Crystal  Space group  Case  Functional  Remark  Result
Mo(NH2)(OH)(a) + H(a) → Mo(NH2)(a) + H2O(a) step on a β-Mo2N(001) slab with both Mo and N in the terminating layer  -  -  harmonic transition-state theory on RPBE//rev-vdW-DF2  the program warned about an electronic state; a much lower path may exist  base-10 logarithm of the per-site forward rate constant in s⁻¹ at 200 °C and unit coverages -12.0; base-10 logarithm of the per-site forward rate constant in s⁻¹ at 300 °C and unit coverages -7.5; base-10 logarithm of the per-site forward rate constant in s⁻¹ at 400 °C and unit coverages -4.4
aqueous-phase Si–N bond cleavage by H2O, aided by ethylenediamine, in the SiN_x model cluster Si(NH2)3-NHSiH3  -  with 3 extra explicit water molecules and 1 M etchant, via an associative route  ωB97M-V/SMD//B3LYP-D4  this method missed its lab check  electronic energy of the reactant complex relative to the isolated reactants -44.5 kJ mol⁻¹; TS1 electronic energy relative to the free reactants (Si-O bond forms) -0.8 kJ mol⁻¹; electronic energy of formation of the first intermediate (adduct) from the isolated reactants -5.3 kJ mol⁻¹; electronic energy change from the isolated reactants to transition state 2 (hydrogen transfer) 2.0 kJ mol⁻¹; relative electronic energy of the second intermediate (adduct, separated reactants set to zero) -24.2 kJ mol⁻¹; third-step (H transfer) transition-state electronic energy relative to the reactants at infinite separation -10.6 kJ mol⁻¹
extra Mg atom in amorphous SiO2 with one OH group per six Si  -  q = +2, midgap Fermi level, mean over the most stable site in each supercell  HSE06 on r2SCAN geometries  not checked against measurements; the glass is a bond-switching model  solution energy relative to a free Mg atom -3.00 eV
monoclinic (P21/c) HfO2 where La and Gd occupy 3.12% and 3.12% of the cation sites and compensating vacancies occupy 1.56% of the O sites  -  unstressed, disorder represented by a single Hf30LaGdO63 quasirandom cell  hybrid DFT (HSE06)  not checked against measurements  shortest edge length of the pseudo-cubic unit cell 5.153 Å; intermediate pseudocubic lattice parameter 5.204 Å; longest edge of the pseudocubic cell 5.327 Å
adsorbate-free Si(001)-(2×1)  -  reaction SiH3CH3(g) → SiH2CH3* + H* (dissociative adsorption; SiH2CH3 goes to the Sn atom and H to the Si atom) at the two atoms of one dimer (bare Si and bare Sn), in-plane supercell area 2.36 nm²  HSE06-D3(BJ)//r2SCAN+rVV10  not checked against measurements  reactant adsorption energy (negative if bound) -0.73 eV; ΔE_rxn from the separated reactants to the product, at the most favourable site found -1.84 eV
am-In2O3  -  H atom (of a hydroxyl; nearest O at 0.989 and 1.84 Å; its O has In at 2.14 Å (which has 5 O), In at 2.25 Å (6 O)) at interstitial H (charge +1; as a hydroxyl; nearest metals In at 2.7 Å, In at 2.7 Å, In at 2.8 Å, In at 3.1 Å and In at 3.3 Å)  DFT (r2SCAN)  such values missed their lab check, which had only other elements; a learned potential made the glass; includes a lasting rearrangement of the glass  C_Q (e²qQ/h) of ²H 0.223 MHz; asymmetry parameter of the nuclear quadrupole interaction 0.03
HfO2 (hafnium oxide)  Pca2_1  O_{i}–H_{i} complex, charge +1, at a 3-fold site of O, C1 symmetry, local vibrational mode: the 3rd highest of 4, a bend or wag of H across its bond to O  RPBE at r2SCAN's lattice  the structure may be metastable in r2SCAN  harmonic vibrational wavenumber 941 cm^-1
(001)-oriented polar orthorhombic Hf0.5Zr0.5O2 (space group Pca2_1) between short-circuited (110)-oriented tungsten electrodes  -  8 cation planes thick, ordered alloy, bcc W strained to fit the film, abrupt single-domain model, polarization counted from cubic fluorite, with La in place of all the outermost cations and 1/2 O removed for each outermost cation at its top interface, polarized away from the top interface, at the interface that the polarization points toward  r2SCAN+rVV10  not checked against measurements  surface density of contacts between the film's Hf and the electrode's W 15.1 per nm²; length of the shortest contact between hafnium in the film and tungsten in the electrode 2.86 Å; mean interfacial bond length between film Hf and electrode W 3.32 Å
zinc blende boron phosphide  F-43m  Na_{B} center, chemical potentials referenced to the elemental phases  r2SCAN with HSE06 band edges  not converged with the cell's size; not checked against measurements  formation energy ΔEf with the Fermi level at the center of the bandgap 6.48 eV; favored charge state for the Fermi level at the gap center 0.00 e
ZrO2:(Ca,Ta) in the polar Pca2₁ phase, on 3.12% and 6.25% of cation sites respectively  -  unstressed, disorder represented by a single Zr29Ta2CaO64 quasirandom cell  DFT (PBEsol)  not checked against measurements  average ion-clamped dielectric constant ε∞ 5.52
gas-phase reaction SiMe3(OtBu) → SiMe3(OH) + Me2C=CH2  -  -  transition-state theory on PBE0-D3(BJ)  not checked against measurements  log10 k∞ (s⁻¹) at 200 °C -11.8; log10 k∞ (s⁻¹) at 300 °C -7.3; log10 k∞ (s⁻¹) at 400 °C -4.1
C2 adsorbed on Si/Ti-terminated C54-TiSi2(131) (axes a < b < c)  -  -  r2SCAN+rVV10//rev-vdW-DF2  the same calculation in rev-vdW-DF2 missed its lab check  E_form using CH4 gas and H2 gas as references 3.13 eV
C  Fd-3m  under a constant hydrostatic pressure of 8 GPa, in tension along [100], other stresses relaxed, stress and strain counted from the hydrostatic state  RPBE  -  true tensile stress at 30% strain 202.6 GPa; true tensile stress at 32.5% strain 207.9 GPa; true tensile stress at 35% strain 211.5 GPa; true tensile stress at 37.5% strain 213.0 GPa; true tensile stress at 40% strain 211.3 GPa; true tensile stress at 42.5% strain 208.3 GPa
(101) surface of α-cristobalite SiO2 with a single-silanol density of 4.9 nm⁻²  -  C atom (in a molecule with no bond to the surface; bonded to 3 H and C; one of 3 alike) of intact adsorbed tBuCOOH, adsorbate coverage of 0.61 per nm²  r2SCAN ΔSCF on r2SCAN+rVV10 geometries  not checked against measurements  core-level C 1s binding-energy shift (relative to C bonded to 3 H and C in gaseous tBuCOOH) -0.11 eV; initial-state part of the C 1s shift (relative to C bonded to 3 H and C in gaseous tBuCOOH) 0.38 eV; final-state (screening) part of the C 1s shift (relative to C bonded to 3 H and C in gaseous tBuCOOH) -0.49 eV
gas-phase reaction Si(vinyl)(NMe2)3 → Si(NMe2)3 + vinyl  -  -  r2SCAN-D4//PBE0-D3(BJ)  not checked against measurements  bond dissociation enthalpy at 298 K 385.5 kJ mol⁻¹
neutral H atom interacting with a neutral K atom in vacuum  -  lowest-energy state found, separate α and β spatial orbitals  scalar-relativistic r2SCAN  -  expectation value of S² at a separation of 0.6 Å 0.55; expectation value of S² at a separation of 0.7 Å 2.00; expectation value of S² at a separation of 0.8 Å 2.00; expectation value of S² at a separation of 0.9 Å 0.55; expectation value of S² at a separation of 1 Å 0.00; expectation value of S² at a separation of 1.1 Å 0.00